crystal & system & method & remark & φ$_{Bp}$ at the interface where P points from the electrode into the film [eV] & hole barrier height for polarization directed toward the interface [eV] \\
\hline
a shorted capacitor of polar (Pca21) Hf0.5Zr0.5O2 (001) between NiO2-ended LaNiO3(001) electrodes & 8 cation planes thick, ordered alloy, cubic perovskite LaNiO3 strained to fit the film, abrupt single-domain model, polarization counted from cubic fluorite & spin-polarized r2SCAN+rVV10 on geometries relaxed without spin & the same calculation in HSE06 missed its lab check; the electrode is strained by up to 6.2%; an electrode reconstructed; a band edge is near the Fermi level in r2SCAN+rVV10, so carriers may spill into the film & 0.09 & 0.22 \\